Computed values

crystal; case; theory; result
SnS2 (tin disulfide); free-standing 2D crystal; DFT-PBE; "mean distance to the nearest neighbour 2.598 Å; height between the outermost atoms 2.957 Å; lattice constant a 3.699 Å; mean distance from the Sn site to its 6 nearest neighbours 2.598 Å"
thortveitite-type cadmium pyroarsenate; (001) biaxial strain, ε_∥ = +1.5%, ε_⊥ = 0; DFT-PBE; "mean distance to the nearest neighbour 1.826 Å; shortest distance from O to its first shell of neighbours 1.712 Å; longest distance from O to its first shell of neighbours 1.771 Å"